First-principles data

Within HSE06 hybrid DFT, a C dangling bond (backed by three C, a C on a Si site of the top layer) with added CH3 near the interface of SiO2 on the polar faces of 4H-SiC (model 4) (1.1 Å into the 4H-SiC from interface 1, the Si face, (0001), of 4H-SiC against SiO2) (remark: one site in one model; the site was built around H, so may be tight; a lower structure may be missing; its depth differs with its charge; not checked against measurements) is found to have a binding energy (positive if bound) relative to a free CH3 radical (charge 0 before and after) of 2.71 eV, a binding energy (positive if bound) relative to a free CH3 radical (Fermi level at the VBM of 4H-SiC) of 1.23 eV, a binding energy (positive if bound) relative to a free CH3 radical (Fermi level at mid-gap of 4H-SiC) of 2.71 eV and a binding energy (positive if bound) relative to a free CH3 radical (Fermi level at the CBM of 4H-SiC) of 2.71 eV.